Simulation summary

[DD-PBE0 on HSE06 geometries] ferroelectric orthorhombic hafnia, Sc(Hf)–F(O) complex, charge -1, spin 1/2, on the O site with 3 Hf at a mean 2.10 Å, about C1 symmetry, nucleus: Hf with 7 O at 2.04 to 2.26 Å, 3.25 Å from the atom with the most spin (remark: this charge is never the stable one; the electron may be partly the host's own): net spin on the atom (in its Voronoi cell) = 0.227 electrons